Computed values

Task: estimate the r2SCAN ΔSCF on r2SCAN+rVV10 geometries result for a surface Ga atom (bonded to 3 N, and to Cl of the adsorbate; level with the adsorbate-free surface's top heavy atom; one of 2 alike) beside intact adsorbed AlCl3 on bare, unpassivated (10-10) GaN (1.01 nm⁻² coverage) (remark: its lab check passed, but had no case like this; its calibration, in a metal, may not carry over; at best metastable, as a reacted form is lower).
Answer: Ga 2p3/2 BE (vs. E_vac of the adsorbate-free surface, one-point calibration to experiment) 1121.87 eV